At the PBE+D3(BJ) level, antimony (Sb) [P6₃/mmc, hexagonal] shows an elastic Debye temperature of 190.2 K. When Sb (rhombohedral, R-3m) is measured, the Debye temperature is 211 K.
At the CHGNet 0.3.0 (machine-learned potential) level, GeCdZn4O6 [R3] (remark: without LO-TO splitting) shows a top optical phonon of 450 cm-1.